WC run on KH3Cu2S2O10 (C2/m), Li substituting for Cu, 1 in 4 (remark: doubtful: it includes the strain energy of another functional's geometry) finished: substitution energy = -2.73 eV
PBEsol run on tetragonal InGa3P2Sb2 (P-4m2), B on the Ga site (B_Ga) (next to 4 Sb), 1/12 substitution finished: substitution energy = 1.33 eV
HSE06 run on monoclinic MgSc6Ir5 (C2/m), Rh on the Ir site (Rh_Ir) (site 1 of 3), 1/10 substitution finished: substitution energy = 0.11 eV
BEEF-vdW run on CaH2PbO2Br2 (Cm), Te substituting for Br (site 2 of 2), 1 in 8 (remark: doubtful: it includes the strain energy of another functional's geometry) finished: substitution energy = 2.91 eV
r2SCAN run on Hf3Co2Au3 (P-62m), Pt substituting for Au, 1 in 9 finished: substitution energy = -0.96 eV
SevenNet-0 (machine-learned potential) run on Cu2GeS3 (Imm2), Se substituting for S (next to 3 Cu and 1 Ge), 1 in 15 finished: substitution energy = 0.24 eV
LDA run on rhombohedral Zr2PS2 (R-3m), I on the S site (I_S), 1/14 substitution (remark: doubtful: it includes the strain energy of another functional's geometry) finished: substitution energy = 0.30 eV
MS1 run on rhombohedral La3RuIn (R3c), Pb on the In site (Pb_In), 1/6 substitution (remark: doubtful: it includes the strain energy of another functional's geometry) finished: substitution energy = -0.41 eV
PBEsol run on Rh3NiAl4 (P4/mmm), Ir substituting for Rh (14-fold site), 1 in 12 finished: substitution energy = 0.29 eV
PET-OMat-S (machine-learned potential) run on tetragonal Cu2CdSnTe4 (I-42m), Ca on the Cd site (Ca_Cd), 1/4 substitution finished: substitution energy = -1.54 eV
PBEsol run on IrO2 (P42/mnm), Pd substituting for Ir, 1 in 8 finished: substitution energy = 1.27 eV
PBEsol run on rhombohedral La3ZnN (R-3c), B on the N site (B_N), 1/6 substitution finished: substitution energy = 4.21 eV
BLYP run on hexagonal Nb3Te4 (P63/m), Au on the Nb site (Au_Nb), 1/12 substitution (remark: doubtful: it includes the strain energy of another functional's geometry) finished: substitution energy = 1.22 eV
PBEsol run on monoclinic MoAl4 (Cm), Bi on the Mo site (Bi_Mo) (11-fold site), 1/6 substitution finished: substitution energy = 3.54 eV
r2SCAN run on orthorhombic Cu2InGaO4 (Imm2), P on the O site (P_O) (site 4 of 4), 1/16 substitution finished: substitution energy = 5.23 eV
SCAN+rVV10 run on α-Li2O, Re on the Li site (Re_Li), 1/32 substitution (remark: doubtful: it includes the strain energy of another functional's geometry) finished: substitution energy = 9.27 eV
r2SCAN run on NbCoGe (F-43m), Zr substituting for Nb, 1 in 8 finished: substitution energy = 0.14 eV
HSE06 run on triclinic BaZnP2O7 (P-1), Sr on the Ba site (Sr_Ba), 1/4 substitution (remark: doubtful: the cell isn't fully relaxed) finished: substitution energy = 0.31 eV
PBEsol run on tetragonal Zr4NiGe (I422), As on the Ge site (As_Ge), 1/4 substitution finished: substitution energy = -0.85 eV
r2SCAN run on ZrMo2B4 (C2/m), Ta substituting for Mo, 1 in 10 finished: substitution energy = -0.95 eV
r2SCAN+D3(BJ)-ATM+SOC run on monoclinic Zr2TiSnS8 (P2/m), As on the S site (As_S) (site 2 of 4), 1/16 substitution (remark: doubtful: it includes the strain energy of another functional's geometry) finished: substitution energy = 2.95 eV
r2SCAN+D3(BJ) run on trigonal Pt5S4Se5Te (P3m1), In on the Pt site (In_Pt) (site 3 of 5), 1/15 substitution finished: substitution energy = -0.01 eV
r2SCAN run on Sn3Ge13 (Cm), Sb substituting for Sn (site 1 of 3), 1 in 6 (remark: doubtful) finished: substitution energy = 0.23 eV
HSE06+D3(BJ) run on Pt3SSe3Te2 (Cm), Br substituting for Te (site 2 of 2), 1 in 12 finished: substitution energy = 0.85 eV
LDA run on tetragonal Pb2TiNbO6 (P4/mmm), Bi on the Pb site (Bi_Pb), 1/8 substitution (remark: doubtful: it includes the strain energy of another functional's geometry) finished: substitution energy = 1.67 eV
PBEsol run on stannite Cu2CdGeSe4 (I-42m), Na on the Cd site (Na_Cd), 1/4 substitution finished: substitution energy = -0.29 eV
r2SCAN+rVV10 run on LiNbO3-type ZnTiO3 (R3c), Ca on the Ti site (Ca_Ti), 1/8 substitution finished: substitution energy = 6.04 eV
PBEsol run on hexagonal Mg6ZnAl (P-6m2), Hg on the Al site (Hg_Al), 1/6 substitution finished: substitution energy = -0.85 eV
r2SCAN run on tetragonal Nb2Ga3Al3 (P-4m2), W on the Nb site (W_Nb), 1/8 substitution (remark: doubtful) finished: substitution energy = 1.49 eV
LDA run on tetragonal Y2IrPd3Ga4 (P-4m2), Pt on the Ir site (Pt_Ir), 1/4 substitution (remark: doubtful: it includes the strain energy of another functional's geometry) finished: substitution energy = -0.57 eV
HSE06 run on A15 Nb3Te, Mg on the Nb site (Mg_Nb), 1/24 substitution finished: substitution energy = 1.80 eV
optPBE-vdW run on rhombohedral RbScTe2 (R-3m), Sb on the Te site (Sb_Te), 1/14 substitution (remark: doubtful: the k-mesh, or the interpolation on it, may be too coarse) finished: substitution energy = 1.85 eV